ωB97X-D3(BJ) predicts that the transition state for the gas-phase ligand-exchange reaction RhCl₃ + BH₃ → RhHCl₂ + BH₂Cl (step 2 of the 2-step singlet mechanism) has a B-Cl bond distance (bond that forms during the reaction) of 1.91 angstrom and a Mayer bond order of the B–Cl bond formed in the reaction of 0.84.
ωB97X-D3(BJ) gives an intermediate of the gas-phase ligand exchange IrCl(CO)3 + BH3 → IrH(CO)3 + BH2Cl (singlet, with both the old and the new bonds) a B-Cl bond distance (bond that forms during the reaction) of 1.87 angstrom and a Mayer bond order of the B–Cl bond formed in the reaction of 0.96.
ωB97X-D3(BJ) predicts that gaseous BCl3(PH3) (name: trichloro(phosphine)boron) has a distance between the central B atom and a coordinating Cl atom of 1.825 angstrom, a B–P distance of 1.980 angstrom, a ∠Cl–B–Cl of 114 deg and a chlorine–boron–phosphorus angle of 104 deg.